Simulation summary

According to HSE06 ΔSCF on r²SCAN+rVV10 geometries, a Zr atom (in a molecule with no bond to the surface; bonded to 3 N and 5 C) of intact adsorbed ZrCp(NMe2)3 on SiO$_{2}$(101) (α-cristobalite, single SiOH: 4.9 nm⁻²) (adsorption density 0.61 nm⁻²) (remark: not checked against measurements; at best metastable, as a reacted form is lower; less sure for a transition metal in a compound) has a core-electron binding-energy shift, Zr 3d5/2, relative to Zr bonded to 3 N and 5 C in ZrCp(NMe2)3 gas of 0.73 eV.
At the DFT-PBEsol level, the band of the O-H stretch of OH bonded to two Hf (4 modes per cell) on hydroxylated m-HfO$_{2}$(001) surface at a bridging OH coverage of 7.6 nm⁻² (computational cell 1.1 nm² in area) (remark: such values missed their lab check in r2SCAN+rVV10) shows an intensity-weighted centroid of the harmonic frequencies of 3712 cm^-1.